DFT results

Task: estimate the GGA-PBE result for Al4As3P (Pm-3m).
Answer: E_form -0.2 eV/atom

Q: What does GGA-PBEsol give for a (10-10) film of Co (about 11 Å thick)?
A: The net magnetic moment μ is 1.7 Bohr magnetons per atom.